According to r²SCAN+rVV10, the (100) facet of La2MoO4(Te2O5)(TeO3) (space group Pnma) has a semi-local DFT ionization potential (IP) of 7.07 eV and a depth of the conduction band minimum below the vacuum level in semilocal DFT of 3.66 eV. At the r²SCAN+rVV10 level, the (10-10) facet of ordered Ga0.25Al0.75As (space group P3m1) shows a semi-local DFT ionization potential (IP) of 5.40 eV and a depth of the conduction band minimum below the vacuum level in semilocal DFT of 3.70 eV. According to r²SCAN+rVV10, the (010) surface of NbO2Br (space group Ama2) has a semi-local DFT ionization potential (IP) of 7.57 eV and a depth of the conduction band minimum below the vacuum level in semilocal DFT of 5.42 eV. At the r²SCAN+rVV10 level, the (010) facet of Hg2SeS3O14 (space group Pc) shows a semi-local DFT ionization potential (IP) of 8.83 eV and a depth of the conduction band minimum below the vacuum level in semilocal DFT of 6.06 eV. At the r²SCAN+rVV10 level, the (01-12) surface of CaTiCl6 (space group R-3) shows a semi-local DFT ionization potential (IP) of 7.94 eV and a depth of the conduction band minimum below the vacuum level in semilocal DFT of 5.60 eV. At the r²SCAN+rVV10 level, the (11-20) facet of TlIF6 (space group R-3) (atoms: as cut, against: CdTe) shows a semi-local DFT ionization potential (IP) of 7.89 eV and a depth of the conduction band minimum below the vacuum level in semilocal DFT of 4.09 eV. According to r²SCAN+rVV10, the (0001) facet of TlScSe2 (space group R-3m) has a semi-local DFT ionization potential (IP) of 3.36 eV and a depth of the conduction band minimum below the vacuum level in semilocal DFT of 2.70 eV. At the r²SCAN+rVV10 level, the (100) facet of defect chalcopyrite zinc gallium sulfide shows a semi-local DFT ionization potential (IP) of 7.36 eV and a depth of the conduction band minimum below the vacuum level in semilocal DFT of 4.41 eV. According to r²SCAN+rVV10, the (0001) facet of ZnCl2 (zinc(II) chloride) (space group P-3m1) has a semi-local DFT ionization potential (IP) of 8.13 eV and a depth of the conduction band minimum below the vacuum level in semilocal DFT of 3.16 eV. At the r²SCAN+rVV10 level, the (11-20) facet of NbIO6 (space group R-3) shows a semi-local DFT ionization potential (IP) of 8.47 eV and a depth of the conduction band minimum below the vacuum level in semilocal DFT of 6.23 eV. At the r²SCAN+rVV10 level, the (110) facet of LiGaO2 (lithium metagallate) (space group Pmc2_1) shows a semi-local DFT ionization potential (IP) of 7.05 eV and a depth of the conduction band minimum below the vacuum level in semilocal DFT of 3.27 eV. At the r²SCAN+rVV10 level, the (0001) facet of LiAgF6 (space group P-31c) shows a semi-local DFT ionization potential (IP) of 10.58 eV and a depth of the conduction band minimum below the vacuum level in semilocal DFT of 8.57 eV. At the r²SCAN+rVV10 level, the (010) facet of CuAlS2 (copper aluminium disulphide) (space group Cm) shows a semi-local DFT ionization potential (IP) of 5.09 eV and a depth of the conduction band minimum below the vacuum level in semilocal DFT of 3.53 eV. According to r²SCAN+rVV10, the (121) surface of CuBe2GaTe4 (space group I-4) has a semi-local DFT ionization potential (IP) of 4.96 eV and a depth of the conduction band minimum below the vacuum level in semilocal DFT of 3.91 eV. At the r²SCAN+rVV10 level, the (001) surface of CuI (space group P4/nmm) shows a semi-local DFT ionization potential (IP) of 4.72 eV and a depth of the conduction band minimum below the vacuum level in semilocal DFT of 2.72 eV. Experiment gives CuI (F-43m) an ionisation energy of 5.2 eV and an electron affinity of 3 eV. At the r²SCAN+rVV10 level, the (100) facet of PbVO3Cl (space group P2_1/c) shows a semi-local DFT ionization potential (IP) of 7.64 eV and a depth of the conduction band minimum below the vacuum level in semilocal DFT of 5.65 eV. At the r²SCAN+rVV10 level, the (100) surface of Tl3SbS4 (space group I-43m) shows a semi-local DFT ionization potential (IP) of 5.70 eV and a depth of the conduction band minimum below the vacuum level in semilocal DFT of 4.32 eV. At the r²SCAN+rVV10 level, the (10-1) facet of PbSnP2S6 (space group P2_1) shows a semi-local DFT ionization potential (IP) of 5.69 eV and a depth of the conduction band minimum below the vacuum level in semilocal DFT of 3.68 eV. At the r²SCAN+rVV10 level, the (01-12) surface of InSnF3 (space group R-3) (against: Si) shows a semi-local DFT ionization potential (IP) of 5.43 eV and a depth of the conduction band minimum below the vacuum level in semilocal DFT of 2.71 eV. According to DFT-r2SCAN, the (021) facet of TlPO4 (thallic phosphate) (space group Pnma) has a semi-local DFT ionization potential (IP) of 7.79 eV and a depth of the conduction band minimum below the vacuum level in semilocal DFT of 6.04 eV. At the r²SCAN+rVV10 level, the (110) surface of Cr2UO9 (space group P-1) shows a semi-local DFT ionization potential (IP) of 8.48 eV and a depth of the conduction band minimum below the vacuum level in semilocal DFT of 6.39 eV. According to r²SCAN+rVV10, the (010) facet of orthorhombic zinc germanium dinitride has a semi-local DFT ionization potential (IP) of 6.35 eV and a depth of the conduction band minimum below the vacuum level in semilocal DFT of 3.92 eV. At the r²SCAN+rVV10 level, the (001) surface of NbSe2Br2 (space group P-1) shows a semi-local DFT ionization potential (IP) of 5.23 eV and a depth of the conduction band minimum below the vacuum level in semilocal DFT of 4.12 eV. At the DFT-r2SCAN level, the (010) facet of Cd2GeO4 (cadmium orthogermanate) (space group Cmcm) shows a semi-local DFT ionization potential (IP) of 7.72 eV and a depth of the conduction band minimum below the vacuum level in semilocal DFT of 6.20 eV.